Computed values

Formula  Symmetry  Functional  Result
PtSi  P63mc  DFT (PBEsol)  D(E) averaged from about 0.2 eV below to about 0.2 eV above E<sub>F</sub> 0.302 states/eV per atom; average band velocity magnitude at E<sub>F</sub> 9.818 10⁵ m/s
Hg<sub>3</sub>NiF<sub>8</sub>  Cmcm, no. 63  PBE+U  largest atomic spin magnetic moment 1.840 μ_B